Computed values

Task: estimate the DFT-PBEsol result for a (110) film of NbO (about 8 Å thick, with W for the outermost Nb) (remark: doubtful: the result may have an error that comes from the set-up or the analysis).
Answer: distance from a substituted site to the nearest host atom in the film 2.106 Å